Calculated properties

When Cu₅Zn₂Al (I4/mmm) is calculated with PBEsol, the density of states within about 0.2 eV of the Fermi level is 0.270 states/eV per atom. When TiAgF₆ (P1̄) is calculated with r²SCAN (remark: doubtful), the mean electron effective mass is 1.66 electron masses. We ran HSE06 on Ba₂ZnSeO₆ (Fm3̄m) and found that its calculated smallest direct gap is 1.415 eV. We ran PBEsol on NbMo₂CrN₂ (P4mm) (+2% equibiaxial strain in (001)) and found that its calculated band gap is 0.0 eV. When MnCr₂SiSe₆ (R3) (+1% equibiaxial strain in (0001)) is calculated with MS-PBEl, the largest spin moment on one atom is 4.366 μB. We ran HSE06 on SrFeAl₂ (P2₁/m) and found that its calculated band gap is 0.0 eV. When FeCoPtMn₅ (Pmm2) (lattice parameters set to FeCoPtNi₅ values) is calculated with r²SCAN, the density of states within about 0.2 eV of the Fermi level is 0.987 states/eV per atom, the spin polarisation near the Fermi level is 35.91 % and the largest spin moment on one atom is 3.107 μB. We ran LDA on UMn₂Ge₂ (I4/mmm) and found that its spin polarisation near the Fermi level is 47.43 % and its largest spin moment on one atom is 1.700 μB.